First-principles data

Q: What does optB88-vdW//r2SCAN+rVV10 give for the reaction Ta(NMe2)5 → Ta(NMe2)4* + NMe2* (Ta(NMe2)5 = pentakis(dimethylamido)tantalum) at a full inhibitor layer of butanethiol (bound by BuSH → C4H9S* + ½ H2; 6.1 per nm²), less one molecule per cell, on bare Cu(111) surface (1.48 nm² cell) (remark: not checked against measurements; a surface atom is drawn up, over an unknown barrier; an unconfirmed saddle)?
A: The energy of the transition state with respect to the separated reactants is 1.70 eV, the ΔE‡ (from the adsorbed state) is 2.51 eV and the ΔE‡ shift of the TS level by the inhibitor (inhibited − uninhibited, best site on each) is 1.63 eV.

Task: estimate the RPBE//rev-vdW-DF2 result for the loss of one F atom from adsorbed PF₂O to the Ir(111) surface, leaving PFO* and F*.
Answer: forward activation barrier from the adsorbed reactant 1.52 eV

Q: What does r2SCAN meta-GGA give for the Zr vacancy (VZr) in baddeleyite (zirconium oxide) (net spin 0 μB at charge -2 and 1 μB at charge -3, in a metastable form at charge -3) (remark: one charge is never the lowest (negative U); from an extrapolated curve; such values missed their lab check)?
A: The ΔE_rel at q = -2, initial geometry q = -3 is 2.68 eV and the ΔE_rel at q = -3, initial geometry q = -2 is 3.76 eV.

Q: What does r2SCAN+rVV10 give for the reaction C5H5* + H* → CpH (ligand's removal by adsorbed hydrogen; following CpH → C5H5* + H*) on bare W(110) surface (1.13 nm² cell)?
A: The Bader atomic charge Q(H) of the reacting atom in the transition-state structure is -0.16 e.

Task: estimate the RPBE on r2SCAN+rVV10 geometries result for one Mn atom on free-standing monolayer 1H-WS2 with O in place of one S of the upper face (remark: not checked against measurements; assumes that the spin changes freely).
Answer: E_b(top→bottom) through the sheet, referenced to the landing site 3.49 eV and E_b(bottom→top) through the sheet, referenced to the landing site 3.12 eV

Task: estimate the r2SCAN on HSE06 geometries result for F in an interstitial position (Fᵢ) in IGZO (InGaZnO₄) in P2/m, no. 10 (Ga and Zn ordered in rows, charge 0, spin 1/2, about Cs symmetry, nucleus: Zn with 4 O at 1.96 to 1.99 Å, 3.53 Å from the atom with the most spin, mean of 2 alike) (remark: the sign means little, as η is near 1).
Answer: quadrupole coupling constant of ⁶⁷Zn 7.13 MHz

Task: estimate the r2SCAN meta-GGA result for Cl trapped at a vacancy of N in TiN in Fm-3m (Cl next to 6 Ti and 12 N).
Answer: Cl LVM energy (lowest of 3 modes, fixed host) 44 meV, energy quantum of the second-highest of the three localised chlorine vibrations with the host held fixed 44 meV and highest of the three localised-mode energies of chlorine (frozen host) 44 meV

Q: What does PBE0-D3(BJ)//ωB97X-D3(BJ) give for the gas-phase dissociation MoPhF5 → MoF5 + Ph (remark: not checked against measurements)?
A: The 0 K bond dissociation energy is 1.40 eV.